Calculated properties

GFN1-xTB (tight binding) predicts that Ge₆Si₃C [Cm, monoclinic] has a mixing energy relative to Ge₃Si₂ and Ge₃C₂ in the Cm structure of 73.38 meV atom⁻¹.